Calculated properties

Calculations on the etch step (*GeCl)(*Si)2SiCl + HCl(g) → (*GeCl)(*Si)SiCl2 + *SiH (HCl breaking the Si-Si back bond) on Cl-covered Si0.5Ge0.5(100) surface (2×1, 1 Cl on each dimer atom) (silicon atom with starting bonds of 2.05 Å to chlorine, 2.34 and 2.36 Å to silicon and 2.47 Å to germanium, losing the 2.36 Å bond, 1.22 nm² simulation cell) with rev-vdW-DF2//r2SCAN+rVV10 (remark: not checked against measurements; one random arrangement of the alloy) yield a pre-reaction adsorption energy (negative = favorable) of -0.15 eV and a ΔE (separated reactants → product) of -0.08 eV.
With r2SCAN molecular dynamics, we obtain for the recoil ejection of Mo from the surface of (100)-oriented molybdenum with 10.1 × 10¹⁴ nitrogen atoms/cm² added to its bare surface (one trajectory following a 7.634 eV push of Mo directly away from the surface along its normal, 9 Mo-Mo and 4 Mo-N bonds holding it, 0.25 Å beneath the uppermost atom, 0.79 nm² cell at 0 K) an outward normal displacement of Mo at t = 176.58 fs of 3.52 Å and an outward normal displacement of Mo at t = 227.11 fs of 4.00 Å.
With r2SCAN+rVV10, we obtain for Mg- and Nb-codoped o-ZrO2 (Pca2₁), Mg at 6.25% and Nb at 12.5% of the cation sublattice (unstressed, disorder represented by a single Zr26Nb4Mg2O64 quasirandom cell) a tr(ε^S)/3 (static, relative) of 27.1, a static dielectric constant along the long a axis at fixed strain of 22.7, a static dielectric constant along b at fixed strain of 29.0 and a static dielectric constant along the polar c axis at fixed strain of 29.6.
With LAK on r2SCAN geometries, we obtain for a Ga atom (bonded to 4 O at 1.82 to 1.86 Å) (the higher in coupling of 2 such) in glassy Ga2O3 (melt-quench model no. 8, without defects) (remark: such values missed their lab check; a learned potential made the glass) a ⁷¹Ga QCC (C_Q) of -11.5 MHz.